DFT results

RbTl3Cl4 [#65] by r2SCAN meta-GGA => r2SCAN E_g w/o SOC 2.97 eV
NbPd4In [#12] by r2SCAN meta-GGA => compression modulus 174 GPa
Ba4BiTe2 [#141] by r²SCAN+rVV10 => DOS(E_F) (with SOC) 0.28 per eV per atom
SrYbSi4N7 [P63mc] by r2SCAN meta-GGA => effective mass of holes in the a–b plane 7.3 m_0, hole eff. mass (c direction) 0.84 m_0